Br6 Hg1 Na2 Zn1 in R32 was studied in r2SCAN+rVV10, where its cell volume per atom equals 29.7 Å3/atom.